formula	space group	case	theory	remark	result	experiment
orthorhombic O5Ta2	No. 65	-3.6% (001) biaxial strain	GGA-PBEsol	-	lattice parameter a 3.707 Å; unit cell dimension b 12.55 Å; c-axis length 3.881 Å; volumetric mass density 8.129 g cm⁻³; mean nearest-neighbour distance 1.890 Å; d_min(Ta–first shell) 1.839 Å	unstrained O5Ta2 (α, tetragonal): density = 8.53 g/cm³ (X-ray)
orthorhombic AlIn3N6Sc2	No. 25	P = 8 GPa	GGA-PBEsol	-	lattice parameter a 3.135 Å; unit cell dimension b 4.483 Å; c-axis length 9.439 Å; volumetric mass density 6.826 g cm⁻³; mean nearest-neighbour distance 2.174 Å; d_min(Sc–first shell) 2.132 Å	-
Mo6InS8	R-3	-1.5% biaxial strain in the (0001) plane	GGA-PBEsol	-	lattice parameter a 9.069 Å; c-axis length 11.21 Å; volumetric mass density 5.911 g cm⁻³; mean nearest-neighbour distance 2.407 Å; d_min(In–first shell) 2.670 Å; longest In bond length in the first coordination shell 2.670 Å	unstrained Mo6InS8 (rhombohedral, R-3): a = 9.46, c = 10.68 Å (hexagonal axes)
nitratine (NaNO3)	R-3c	-	GGA-PBEsol	-	lattice parameter a 5.113 Å; c-axis length 16.44 Å; volumetric mass density 2.275 g cm⁻³; mean nearest-neighbour distance 1.488 Å; d_min(O–first shell) 1.261 Å; longest O bond length in the first coordination shell 1.261 Å	a = 5.07, c = 16.829 Å (nitratite), density = 2260 kg/m³ (solid)
HgS	P63mc	+2.25% biaxial strain in the (0001) plane	GGA-PBEsol	-	lattice parameter a 4.259 Å; c-axis length 13.32 Å; volumetric mass density 7.385 g cm⁻³; mean nearest-neighbour distance 2.572 Å; d_min(Hg–first shell) 2.572 Å; longest Hg bond length in the first coordination shell 2.576 Å	unstrained HgS (alpha, P3121): density = 8.1 g/cm³ (298 K)
Si7C3Ge4	Imm2	at 5 GPa	GGA-PBEsol	-	lattice parameter a 3.476 Å; unit cell dimension b 3.482 Å; c-axis length 35.09 Å; volumetric mass density 4.090 g cm⁻³; mean nearest-neighbour distance 2.106 Å; d_min(Ge–first shell) 2.274 Å	-
orthorhombic S2WZr	No. 25	-1% [010] uniaxial strain	GGA-PBE	-	lattice parameter a 3.310 Å; unit cell dimension b 3.344 Å; c-axis length 5.766 Å; volumetric mass density 8.826 g cm⁻³; mean nearest-neighbour distance 2.526 Å; d_min(S–first shell) 2.492 Å	-
tetragonal GaIn2P3	No. 119	-	GGA-PBEsol	-	lattice parameter a 4.046 Å; c-axis length 17.26 Å; volumetric mass density 4.612 g cm⁻³; mean nearest-neighbour distance 2.460 Å; d_min(Ga–first shell) 2.396 Å; longest Ga bond length in the first coordination shell 2.396 Å	-
In2Ga3As5	R3m	-1% biaxial strain in the (0001) plane	GGA-PBE	-	lattice parameter a 4.151 Å; c-axis length 51.69 Å; volumetric mass density 5.253 g cm⁻³; mean nearest-neighbour distance 2.528 Å; d_min(In–first shell) 2.604 Å; longest In bond length in the first coordination shell 2.672 Å	-
tetragonal Fe2MnNi	No. 123	-2% [001] uniaxial strain	LDA	doubtful	lattice parameter a 2.424 Å; c-axis length 6.757 Å; volumetric mass density 9.427 g cm⁻³; mean nearest-neighbour distance 2.390 Å; d_min(Mn–first shell) 2.379 Å; longest Mn bond length in the first coordination shell 2.424 Å	-
monoclinic GeSi5W3	No. 8	-	r²SCAN	-	lattice parameter a 12.06 Å; unit cell dimension b 4.571 Å; c-axis length 4.547 Å; volumetric mass density 10.30 g cm⁻³; mean nearest-neighbour distance 2.592 Å; conventional-cell β 100.5 deg	-
CdZnSe2	P3m1	-2% uniaxial strain along [1-100]	GGA-PBEsol	-	lattice parameter a 4.077 Å; c-axis length 6.863 Å; volumetric mass density 5.563 g cm⁻³; mean nearest-neighbour distance 2.486 Å; d_min(Cd–first shell) 2.594 Å; longest Cd bond length in the first coordination shell 2.624 Å	-
tetragonal CuLiN2Pb	No. 115	P = 8 GPa	GGA-PBEsol	-	lattice parameter a 3.675 Å; c-axis length 4.424 Å; volumetric mass density 8.495 g cm⁻³; mean nearest-neighbour distance 2.131 Å; d_min(Li–first shell) 2.212 Å; longest Li bond length in the first coordination shell 2.225 Å	-
hexagonal C2SiTi	No. 186	-	GGA-PBE	-	lattice parameter a 3.197 Å; c-axis length 10.73 Å; volumetric mass density 3.495 g cm⁻³; mean nearest-neighbour distance 1.943 Å	-
orthorhombic FeInNP	No. 25	-	GGA-PBEsol	-	lattice parameter a 3.395 Å; unit cell dimension b 3.571 Å; c-axis length 4.989 Å; volumetric mass density 5.920 g cm⁻³; mean nearest-neighbour distance 2.006 Å; d_min(Fe–first shell) 1.826 Å	-
trigonal GeN2Zn	No. 156	+1.6% [11-20] uniaxial strain	GGA-PBE	-	lattice parameter a 3.209 Å; c-axis length 5.343 Å; volumetric mass density 5.723 g cm⁻³; mean nearest-neighbour distance 1.892 Å; d_min(Ge–first shell) 1.798 Å; longest Ge bond length in the first coordination shell 2.009 Å	-